Simulation summary

Au3InSb2 (Cmcm) (+1% uniaxial strain along [100]) was studied in N12, where its mean density of states in a window of roughly ±0.4 eV centred on EF equals 0.374 states/eV per atom.
Co4FePd (P3m1, no. 156) was studied in PET-OMat-S (machine-learned potential) (remark: without LO-TO splitting), where its ω_max(Γ) equals 273 1/cm.
Within LDA, Al3NiTi2 (R-3m, no. 166) is found to have a computed electronic band gap of 0.0 eV.
Within PBEsol, tungsten triselenide (WSe3) (P4/mbm, no. 127) is found to have a computed minimum direct band gap of 0.604 eV.
Within HSE12s, Ga3N2Sb (R32, no. 155) is found to have a CBM effective mass of 0.53 m₀.
InGaSSe (Pmn21) (+2% biaxial strain in the (001) plane, other dimensions held) was studied in GLLB-SC, where its computed minimum direct band gap equals 2.500 eV.
cadmium metaniobate (CdNb2O6) (C2/m, no. 12) ((001) plane strained biaxially by -2.4%) was studied in DSH, where its computed minimum direct band gap equals 5.973 eV and its median ħω of optical transitions equals 10.38 eV.
PbSe3SnZn (I4mm, no. 107) (pressurized to 2 GPa) was studied in HSE06, where its cell volume per atom equals 25 Å³ per atom.
AlN4Sc2Y (P4mm, no. 99) was studied in r2SCAN0, where its computed minimum direct band gap equals 2.001 eV.
Al4Ni7Pt (Pm, no. 6) was studied in r2SCAN+rVV10, where its cell volume per atom equals 12 Å³ per atom.
ordered InTe0.5Se0.5 (P3m1, no. 156) was studied in r2SCAN+D3(BJ), where its CBM effective mass equals 0.10 m₀.
BrHILu (P3m1, no. 156) was studied in r2SCAN+D3(BJ), where its cell volume per atom equals 23 Å³ per atom.
Within PBEsol, CoMnRu2 (I4/mmm, no. 139) (remark: not the ground state) is found to have a cell volume per atom of 12 Å³ per atom.
Within MACE-MPA-0 (machine-learned potential), GaIn3P2Sb2 (Pm, no. 6) is found to have a bulk modulus K of 47 GPa.
Within r2SCAN, TiV4 (Fmmm) (on the lattice of TiNb4) is found to have a computed electronic band gap of 0.0 eV.
Within PBEsol, Co4Mn3Pt (P-4m2, no. 115) (sheared by +3% between the [100] and [001] axes) (remark: doubtful) is found to have an avg. NN distance rNN of 2.439 Å, a shortest Pt–neighbor distance in the first coordination shell of 2.527 Å and a largest Pt–ligand distance in the first coordination shell of 2.631 Å.